Calculated properties

1. Ti<sub>2</sub>Cu<sub>3</sub> [P4/nmm]: r2SCAN+rVV10 crystal density 7.10 g/cm3, energy relative to competing phases 2 meV per atom, E<sub>coh</sub> 4.58 eV per atom, density of states at the Fermi energy 0.30 per eV per atom